Q: What does DFT-HSE06 give for Zn on Al's site in alpha-Al2O3 in R-3c (net spin 2 μB at charge +1 and 1 μB at charge 0)?
A: The charge-state transition level (+/0) referenced to the VBM is 0.57 eV and the donor ionization energy (+/0) is 7.55 eV.